{"compound": "HgZn₅S₅Se", "space_group": "P3m1, no. 156", "system": "Te on the S site (Te_S) (site 5 of 5), site fraction 1/20", "method": "rev-vdW-DF2", "remark": "doubtful: it includes the strain energy of another functional's geometry", "substitution energy [eV]": 1.4}